Computed values

Within DFT (LDA), orthorhombic SiSnZr3 (Cmmm) is found to have a mean density of states in a window of roughly ±0.4 eV centred on E_F of 0.768 states/eV per atom.
The neutral platinum vacancy (VPt) in cubic Cu4MgPt (F-43m) (24 atoms/cell) was studied in optB88-vdW, where its mean density of states in a window of roughly ±0.4 eV centred on E_F equals 0.357 states/eV per atom.
Within HLE17, hexagonal MoNbSe8Ta2 (P-6m2) is found to have a mean density of states in a window of roughly ±0.4 eV centred on E_F of 0.566 states/eV per atom.
Within SCAN+rVV10, 1T-PtSe2 (P-3m1) is found to have a mean density of states in a window of roughly ±0.4 eV centred on E_F of 0.116 states/eV per atom.
Within rVV10, Pb substituting for Ta (13-fold site) in Ta2Se (P4/nmm) (1 in 16) is found to have a mean density of states in a window of roughly ±0.4 eV centred on E_F of 0.510 states/eV per atom.
Within optB88-vdW, the neutral platinum vacancy (VPt) (10-fold site) in monoclinic GeNi5Pt3Si3 (Pm) (24 atoms/cell) is found to have a mean density of states in a window of roughly ±0.4 eV centred on E_F of 0.276 states/eV per atom.
Within r2SCAN+rVV10, mercury on the aluminum site (HgAl) (site 5 of 5) in tetragonal Al5CoNi3Pt (P4mm) (sublattice concentration 1/20) is found to have a mean density of states in a window of roughly ±0.4 eV centred on E_F of 0.448 states/eV per atom.
Within rev-vdW-DF2, β-Mn-type Al2CMo3 is found to have a mean density of states in a window of roughly ±0.4 eV centred on E_F of 0.665 states/eV per atom.